Computed values

1. perovskite-phase SrZrO3 with 1 zinc and 2 niobium co-substituted for zirconium in every 8 formula units, most stable ordering identified (P-1), optimized at zero stress: r2SCAN+rVV10 (remark: not checked against measurements) mean bond length of Zr 2.091 Å, shortest bond of Zr 2.059 Å, effective coordination number of Zr 6, largest displacement of Zr from its ideal site 0.00 Å, largest displacement of O from its ideal site 0.51 Å